Computed values

* oxygen-vacancy–hydrogen complex near the interface of m-HfO2(001) grown on a-SiO2, in the amorphous SiO2, 2.0 Å away from interface 1: HSE06 hybrid DFT (remark: one site in one model; a metastable level; the passivant doesn't stay bonded at the defect; includes a wider rearrangement of the stack; this method missed its lab check) +3/+2 transition energy with respect to the valence-band top of monoclinic HfO2 4.92 eV, +2/+1 transition energy with respect to the valence-band top of monoclinic HfO2 0.58 eV